Simulation summary

Crystal, Space group, System, Method, DOS near E_F (about ±0.2 eV) [states/eV per atom]
trigonal Ru₇Rh₃, "P3m1, no. 156", (101̄0) in-plane biaxial strain of +2%, PBE, 1.020
hexagonal Pd₆AlBBi, "P6̄, no. 174", -, r2SCAN, 0.290